Calculated properties

Formula, Symmetry, Case, Theory, Remark, Result
ordered Ge₀.₂₅Si₀.₇₅, P-4m2, "Pb at the Ge position (Pb_Ge), chemically ordered alloy, elemental reservoirs (Δμ_i = 0 for all species)", DFT-HSE06, not checked against measurements, "formation energy (E_F = E_g/2) 1.32 eV; favored charge state for the Fermi level at the gap center 0.00 e; E_f(q = 0, E_F = E_VBM) 1.32 eV"
a-InZnO (In:Zn = 1:5), -, "In atom (bonded to 5 O; 2.27 Å from the defect) at an O vacancy holding one H (charge -1; as H on metal; the missing O was bonded to 1 In and 3 Zn; nearest metals Zn at 1.8 Å, Zn at 2.2 Å, In at 2.3 Å, Zn at 2.5 Å and Zn at 3.1 Å)", LAK on r²SCAN geometries, "such values missed their lab check, which had only other elements; a learned potential made the glass; it may ionize in a larger cell; metals trap two of the electrons, and in HSE06 such forms are almost never as stable as charge +1", ¹¹⁵In nuclear quadrupole coupling constant (C_Q) 124 MHz
a-InZnO (In:Zn = 1:2), -, "O atom (bonded to 1 In and 3 Zn; 2.94 Å from the defect) at an O vacancy holding one H (charge +1; as H on metal; the missing O was bonded to 3 In and 1 Zn; nearest metals Zn at 2.1 Å, In at 2.1 Å, In at 2.6 Å, In at 3.1 Å and In at 3.2 Å)", DFT-r2SCAN, such values missed their lab check; a learned potential made the glass, electric quadrupole coupling constant C_Q of the O-17 nucleus 1.00 MHz; asymmetry parameter η of the electric field gradient tensor 0.89
Pt(111) (clean surface), -, "MoCl5 adsorbed on a full inhibitor layer of trimethoxy(propyl)silane (bound by Si(nPr)(OMe)3 → SiC6H15O3* + ½ H2; 1.8 per nm²), supercell area of 1.67 nm²", transition-state theory on rev-vdW-DF2//r²SCAN+rVV10, "not checked against measurements; it binds more strongly between the inhibitors; the adsorbed precursor is ionized, so this holds only at about one per cell; with estimated vibrations", Arrhenius E_a for molecular desorption at 400 °C 0.97 eV; log10 k_des (k_des in s⁻¹) for desorption of the intact molecule at 250 °C 7.4; log10 k_des (k_des in s⁻¹) for desorption of the intact molecule at 400 °C 9.6; log10 k_des (k_des in s⁻¹) for desorption of the intact molecule at 550 °C 10.9
gas-phase negative ion formation via e⁻ + HfH₂F → HfH₂ + F⁻, -, -, CCSD(T)//ωB97X-D3(BJ), not checked against measurements; a structure keeps a stray imaginary mode, reaction threshold energy from thermochemistry at 0 K 3.71 eV
dissociation of adsorbed SiClF into SiCl* and F* on Si-terminated NbSi₂(10-12), -, -, r²SCAN+rVV10//rev-vdW-DF2, not checked against measurements, reaction energy with each species adsorbed separately -0.47 eV
centrosymmetric orthorhombic (Pbcn) Hf₀.₅Zr₀.₅O₂ with Ga dopants on 3.12% and Ta dopants on 3.12% of the metal sites, -, "zero external stress, random alloy modelled by one Hf₁₅Zr₁₅GaTaO₆₄ SQS", r²SCAN+rVV10, -, cell volume normalized per cation site 36.28 Å³
amorphous InGaZnO4 of low density (5.24 g/cm³), -, "O atom (bonded to 1 In, 1 Ga and 1 Zn; 3.48 Å from the defect) at an O vacancy holding one H (charge -1; as H on metal; the missing O was bonded to 1 In and 2 Zn; nearest metals In at 1.7 Å, Zn at 1.8 Å, Zn at 1.9 Å, Zn at 2.5 Å and Zn at 3.2 Å)", DFT-r2SCAN, "not checked against measurements; a learned potential made the glass; metals trap two of the electrons, and in HSE06 such forms are almost never as stable as charge +1; without the cell's charged background, about 0.2 eV higher per unit of positive charge; with the core hole its sign may differ", "O 1s binding energy shift without final-state effects, relative to the O average in the defect-free film -0.47 eV; O 1s binding energy shift without final-state effects, relative to the same atom in the absence of the defect 0.03 eV"
"H/AlN(0001), with the reaction site excluded from the H coverage", -, "reaction Mg(C5H5)2(g) + NH2* → NH(MgC5H5)* + C5H6(g) (exchange with a surface group; the two bonds swap partners) at a surface Al atom, H on 3 of every 4 surface atoms, including a neighbouring Al, 1.00 nm² slab cell", rev-vdW-DF2//r²SCAN+rVV10, not checked against measurements; the surface rearranged as it relaxed, "binding energy before reaction (negative if bound) -1.10 eV; ΔE_rxn from the separated reactants to the separated products -0.05 eV; reaction energy from separated reactants to adsorbed products, before desorption -0.55 eV; energy required to desorb the gaseous product 0.50 eV"
gas-phase dissociation Sn(OH)(OiPr) → Sn(OiPr) + OH, -, -, PBE0-D3(BJ)//ωB97X-D3(BJ), not checked against measurements, dissociation energy at 0 K 3.97 eV
gas-phase dissociative electron attachment e⁻ + BBr3(py) → BBr2(py)⁻ + Br, -, py: pyridine, B2GP-PLYP-D3(BJ)//ωB97X-D3(BJ), not checked against measurements, reaction threshold energy from thermochemistry at 0 K 2.04 eV
SiO2 on Si0.75Ge0.25(001) strained to Si, -, Si atom (bonded to 3 O at 1.63 to 1.64 Å and 1 Si at 2.27 Å; 1.1 Å from the defect's centre; 0.3 Å into the Si0.75Ge0.25 from the interface) at a regular Si-Si bond (charge 0; 1.4 Å into the Si0.75Ge0.25 from the interface) in a stack, DFT-HSE06, one small model of the interface; the alloy is an ordered stand-in; atoms move off their sites, IAO partial charge on Si in the ground state 1.47 e
substitutional As on the B site (As_B) in freestanding monolayer h-BN, -, -, DFT-HSE06, "such sites, shapes and spins missed their lab check", "total spin moment, charge state +1 1 μ_B; shortest As–N interatomic distance at charge +1 1.76 Å; As Bader charge, charge state +1 1.87 e; total spin moment, charge state 0 0.0 μ_B; shortest As–N interatomic distance at charge 0 1.83 Å; As Bader charge, charge state 0 1.59 e"
splitting of adsorbed CH₃CHCHC into adsorbed CH₃CCHC and one hydrogen adatom on the silicon-terminated (210) face of HfSi (axis lengths b < c < a), -, -, optB88-vdW//rev-vdW-DF2, not checked against measurements, reaction energy with each species adsorbed separately 0.15 eV
gas-phase reaction Hf(tBu)4 → Hf(tBu)3 + tBu, -, -, a collision-limit estimate on r²SCAN-D4//PBE0-D3(BJ), not checked against measurements; the functionals disagree widely, log10 of an upper bound on the high-pressure rate constant in s⁻¹ at 200 °C -6.1; log10 of an upper bound on the high-pressure rate constant in s⁻¹ at 300 °C -1.3; log10 of an upper bound on the high-pressure rate constant in s⁻¹ at 400 °C 2.0
m-HfO₂, -, "W at the Hf position (W_Hf), M_tot = 0 μ_B at q = +2, M_tot = 1 μ_B at q = +1", HISS, "such barriers missed their lab check, and real ones can be far lower", "E_b,n (classical, CC diagram, q = +2 before capture) 1.43 eV; Marcus barrier for electron capture in charge state +2 1.51 eV"